Simulation summary

At the r2SCAN meta-GGA level, V_Ba⁰ (site 1 of 2) in Fe2HfBa3O9 [P-3m1, #164] (supercell of 30 atoms) shows a total magnetic moment per cell of 16.08 Bohr magnetons and a maximum local spin moment of 3.321 Bohr magnetons.
At the r2SCAN meta-GGA level, Pb_Ti in ilmenite-type nickel titanium trioxide (substitution level 1/8) (remark: not the ground state) shows a total magnetic moment per cell of 16 Bohr magnetons and a maximum local spin moment of 1.658 Bohr magnetons.
According to r2SCAN+rVV10, F_O in MnMgC2O6 [R-3, #148] (substitution level 1/18) has a total magnetic moment per cell of 14 Bohr magnetons and a maximum local spin moment of 4.446 Bohr magnetons.
At the r2SCAN+D3(BJ) level, Bi_Te (next to 1 Cd and 3 Zn) in Zn2CdTe3 [Cmc2_1, #36] (substitution level 1/18) (remark: doubtful) shows a total magnetic moment per cell of 0.500 Bohr magnetons and a maximum local spin moment of 0.100 Bohr magnetons.